DFT results

At the r2SCAN meta-GGA level, LuNSc2 [R-3m] shows a formation energy of -1.0 eV/atom.